Calculated properties

| formula | space group | case | functional | remark | result |
|---|---|---|---|---|---|
| CdSnAsP | I212121, #24 | H interstitial | a hydrogen-like model (on r2SCAN+rVV10's band mass) | a hydrogen-like estimate | depth of the deepest CTL from the closest band edge 0.00 eV; donor transition level below the conduction band minimum 0.00 eV |
| β-CuB4O7 | - | - | HSE06, on the structure from r2SCAN+U+rVV10 | - | high-frequency dielectric constant (HSE06) 3.24 |